DFT results

PbZnS2 (P3m1), neutral Pb vacancy (4-fold site), 32-atom cell, from the pure elements
functional: BEEF-vdW
remark: doubtful: it includes the strain energy of another functional's geometry
formation energy: 1.78 eV

Co₅Ru₂, (0001)-cut slab, ~14 Å slab cut parallel to the {111} planes of the cubic parent structure
functional: PBEsol+DMFT
theoretical band gap: 0.00 eV

Ti₂NbC₃(10-10) surface (P-3m1), 10.7 Å thick
functional: DFT-r2SCAN
density of states within about 0.2 eV of the Fermi level: 0.255 states/eV per atom

Pt₂Mo₂NbSi₆ (Cm)
functional: HSE12s
density of states within about 0.4 eV of the Fermi level: 0.362 states/eV per atom

Cu₆Y₂Ca (P6/mmm), neutral Y vacancy defect (v(Y)), 27 atoms per supercell, pure elements as reference
functional: DFT-PBEsol
formation energy: 3.18 eV

ordered Mg₀.₁₂₅Zn₀.₈₇₅Se₀.₁₂₅Te₀.₈₇₅ (Pmm2)
functional: DFT-r2SCAN
electron effective mass: 0.13 m_e

ordered GeS₀.₄Se₀.₄Te₀.₂(010) surface (Cm), 5.9 Å thick
functional: DFT-r2SCAN
ionization potential: 4.84 eV

AcHO₂(010) surface (P2₁/m), 12.2 Å thick
functional: DFT (LDA)
remark: doubtful: it includes the strain energy of another functional's geometry
surface energy: 0.82 J/m2